Simulation summary

Crystal  Case  Method  Remark  Bader charge on W in the ground state [e]  QTAIM charge of W in the presence of the core hole, including the hole's charge [e]  Initial-state ΔBE(W 4f7/2) range across like atoms (max − min) [eV]
bare W(110) surface  surface W atom (bonded to H and 10 W; level with the adsorbate-free surface's top heavy atom; one of 2 alike) beside reacted HI (split into I (on W) and H (on W)), areal coverage of 0.88 per square nanometer  r²SCAN on r²SCAN+rVV10 geometries  other products may be lower  0.14  -0.45  0.06